1. H⁺ release from aqueous [Co(C₂H₃O₂)(H₂O)₅]⁺ to form dissolved [Co(C₂H₃O₂)(OH)(H₂O)₄], ligand, in any protonation state: acetate: r²SCAN-D4/SMD//B3LYP-D4 with 12 explicit outer waters (remark: the same calculation in ωB97M-V/SMD missed its lab check; the method's mean absolute error on like measurements is 2.6 log units) −log₁₀ K_a (T = 25 °C) 5.7
2. BF(OH)₂(aq) + H₂O = BF(OH)₃⁻ + H⁺: ωB97M-V/C-PCM//B3LYP-D4 with no outer waters and a literature proton hydration energy (remark: the same calculation in ωB97M-V/SMD missed its lab check) −log₁₀ K_a (T = 25 °C) 6.3
3. [ReO₂(O₂)(OH)(H₂O)] = [ReO₃(O₂)]⁻ + H₂O + H⁺ in water, ligand, in any protonation state: peroxide: PBE0-D3(BJ)/SMD//B3LYP-D4 with 12 explicit outer waters (remark: the same calculation in ωB97M-V/SMD missed its lab check; the method's mean absolute error on like measurements is 2.2 log units; a species may have a lower form; a species often fell apart among outer waters) −log₁₀ K_a (T = 25 °C) -4.4
4. formation of [WO₂F₃(OH)]²⁻(aq) and H⁺(aq) from [WO₂F₃(H₂O)]⁻(aq): PBE0-D3(BJ)/SMD//B3LYP-D4 with no outer waters and a literature proton hydration energy (remark: the same calculation in ωB97M-V/SMD missed its lab check; the method's mean absolute error on like measurements is 4.1 log units) −log₁₀ K_a (T = 25 °C) 9.0
5. [TeO(OH)₂(H₂O)] = [TeO₂(OH)]⁻ + H₂O + H⁺ in water: LC-ωPBE-D3(BJ)/SMD//B3LYP-D4 with no outer waters and a literature proton hydration energy (remark: the same calculation in ωB97M-V/SMD missed its lab check; the method's mean absolute error on like measurements is 4.1 log units) −log₁₀ K_a (T = 25 °C) 8.9
6. reaction [Ru(C₄H₄O₆)(H₂O)₄]⁺ ⇌ [Ru(C₄H₃O₆)(H₂O)₃] + H₂O + H⁺ in aqueous solution, ligand, in any protonation state: L-tartrate: ωB97M-V/SMD//B3LYP-D4 with no outer waters and a literature proton hydration energy (remark: this method missed its lab check; the method's mean absolute error on like measurements is 4.1 log units) −log₁₀ K_a (T = 25 °C) -4.3, standard reaction free energy ΔG° at 25 °C -24.5 kJ/mol
7. the aqueous equilibrium [Ti(OH)3(H2O)3] ⇌ [Ti(OH)4(H2O)]⁻ + H2O + H⁺: LC-ωPBE-D3(BJ)/SMD//B3LYP-D4 with no outer waters and a literature proton hydration energy (remark: the same calculation in ωB97M-V/SMD missed its lab check; the method's mean absolute error on like measurements is 4.1 log units) −log₁₀ K_a (T = 25 °C) 11.0
8. H⁺ release from aqueous [Ni(C₂H₄NO₂)(H₂O)₄]⁺ to form dissolved [Ni(C₂H₄NO₂)(OH)(H₂O)₃], ligand, in any protonation state: glycinate: ωB97M-V/C-PCM//B3LYP-D4 with no outer waters and a literature proton hydration energy (remark: the same calculation in ωB97M-V/SMD missed its lab check) −log₁₀ K_a (T = 25 °C) 12.3